Calculated properties

We ran DFT-PBEsol on Zn3Al in P-6m2 and found that its ρλ along the c-axis is 5.850 10⁻¹⁶ Ω m².
When Ca2AgIn in P4/mmm is calculated with DFT-r2SCAN, the ρλ along the c-axis is 14.98 10⁻¹⁶ Ω m².
We ran DFT-r2SCAN on Mo2Co in I4/mcm (on the lattice of Ta2Co) and found that its ρλ along the c-axis is 8.011 10⁻¹⁶ Ω m².
We ran DFT-PBEsol on Ta3C2 in R-3m and found that its ρλ along the c-axis is 9.155 10⁻¹⁶ Ω m².